{"formula": "amorphous SiO2 with 4.1 OH/nm²", "case": "MoO2Cl2 adsorbed on a full inhibitor layer of CF3COOH (bound by CF3COOH + OH* → C2O2F3* + H2O; 3.4 per nm²), less one molecule per cell,, surface cell area 1.45 nm², p = 10 Pa", "xc": "transition-state theory on optB88-vdW//r²SCAN+rVV10", "remark": "not checked against measurements; one patch of a glass that a learned potential made; the slab has a lower form; with estimated vibrations", "log10 of the equilibrium fractional coverage by the intact molecule, ignoring reactions (400 °C)": -7.4}
{"formula": "bare W(110)", "case": "Mo(CO)6 adsorbed on a full inhibitor layer of thiophene (bound by thiophene → C4H4S*; 2.7 per nm²), less one molecule per cell,, 1.48 nm² cell, gas at 10 Pa", "xc": "transition-state theory on optB88-vdW//r²SCAN+rVV10", "remark": "not checked against measurements; with estimated vibrations", "log10 of the equilibrium fractional coverage by the intact molecule, ignoring reactions (250 °C)": -6.9}
{"formula": "a-Si3N4 slab terminated by NH2 (4.3 nm⁻²) and NH (4.3 nm⁻²)", "case": "tetrakis(dimethylamido)hafnium adsorbed on a full inhibitor layer of pivalic acid (bound by tBuCOOH + NH2* → C5H9O2* + NH3; 3.4 per nm²), surface cell area 1.16 nm², p = 10 Pa", "xc": "transition-state theory on HSE06-D3(BJ)//r²SCAN+rVV10", "remark": "not checked against measurements; one patch of a glass that a learned potential made; the slab has a lower form; with estimated vibrations", "log10 of the equilibrium fractional coverage by the intact molecule, ignoring reactions (250 °C)": -9.6}
{"formula": "pristine TiN(100)", "case": "bis(tert-butylimido)bis(dimethylamido)molybdenum adsorbed on a full inhibitor layer of acetylacetone (enol) (bound by Hacac → C5H7O2* + ½ H2; 3.4 per nm²), less one molecule per cell,, surface cell area 1.78 nm², p = 10 Pa", "xc": "transition-state theory on optB88-vdW//r²SCAN+rVV10", "remark": "not checked against measurements; with estimated vibrations", "log10 of the equilibrium fractional coverage by the intact molecule, ignoring reactions (250 °C)": -7.1}
{"formula": "amorphous Al2O3 with 7.2 OH/nm²", "case": "MoO2Cl2 adsorbed on a full inhibitor layer of butyltrihydroxysilane (bound by Si(nBu)(OH)3 + OH* → SiC4H11O3* + H2O; 3.6 per nm²), surface cell area 1.11 nm², p = 10 Pa", "xc": "transition-state theory on rev-vdW-DF2//r²SCAN+rVV10", "remark": "not checked against measurements; one patch of a glass that a learned potential made; the slab has a lower form; with estimated vibrations", "log10 of the equilibrium fractional coverage by the intact molecule, ignoring reactions (400 °C)": -9.9}
{"formula": "clean (110) surface of molybdenum", "case": "bis(cyclopentadienyl)dihydridomolybdenum adsorbed on a full inhibitor layer of butanethiol (bound by BuSH → C4H9S* + ½ H2; 5.9 per nm²), less one molecule per cell,, surface cell area 1.54 nm², p = 10 Pa", "xc": "transition-state theory on rev-vdW-DF2//r²SCAN+rVV10", "remark": "not checked against measurements; with estimated vibrations", "log10 of the equilibrium fractional coverage by the intact molecule, ignoring reactions (250 °C)": -9.3}
{"formula": "amorphous Ta2O5 with 4.7 OH/nm²", "case": "MoO2Cl2 adsorbed on a full inhibitor layer of aniline (bound by aniline + OH* → C6H6N* + H2O; 3.9 per nm²), surface cell area 1.27 nm², p = 10 Pa", "xc": "transition-state theory on optB88-vdW//r²SCAN+rVV10", "remark": "not checked against measurements; one patch of a glass that a learned potential made; the slab has a lower form; with estimated vibrations", "log10 of the equilibrium fractional coverage by the intact molecule, ignoring reactions (400 °C)": -8.8}
{"formula": "clean (0001) surface of ruthenium", "case": "HfI4 adsorbed on a full inhibitor layer of acetylacetone (enol) (bound by Hacac → C5H7O2* + ½ H2; 2.5 per nm²), surface cell area 1.57 nm², p = 10 Pa", "xc": "transition-state theory on r²SCAN+rVV10", "remark": "not checked against measurements; with estimated vibrations", "log10 of the equilibrium fractional coverage by the intact molecule, ignoring reactions (250 °C)": -7.6}
{"formula": "clean (111) surface of copper", "case": "FC6H4NH2 adsorbed, surface cell area 0.88 nm², p = 10 Pa", "xc": "transition-state theory on rev-vdW-DF2//r²SCAN+rVV10", "remark": "this method missed its lab check on desorption", "log10 of the equilibrium fractional coverage by the intact molecule, ignoring reactions (250 °C)": -5.7}
{"formula": "amorphous TiO2 with 4.1 OH per nm²", "case": "HfCl4 adsorbed on a full inhibitor layer of aniline (bound by aniline + OH* → C6H6N* + H2O; 2.7 per nm²), 1.46 nm² cell, gas at 10 Pa", "xc": "transition-state theory on HSE06-D3(BJ)//r²SCAN+rVV10", "remark": "not checked against measurements; one patch of a glass that a learned potential made; with estimated vibrations", "log10 of the equilibrium fractional coverage by the intact molecule, ignoring reactions (250 °C)": 0.0}
{"formula": "amorphous HfO2 with 6.7 OH/nm²", "case": "bis(ethylcyclopentadienyl)ruthenium adsorbed on a full inhibitor layer of acetylacetone (enol) (bound by Hacac + OH* → C5H7O2* + H2O; 3.3 per nm²), less one molecule per cell,, surface cell area 1.19 nm², p = 10 Pa", "xc": "transition-state theory on HSE06-D3(BJ)//r²SCAN+rVV10", "remark": "not checked against measurements; crowded by its periodic images; one patch of a glass that a learned potential made; with estimated vibrations", "log10 of the equilibrium fractional coverage by the intact molecule, ignoring reactions (250 °C)": -6.7}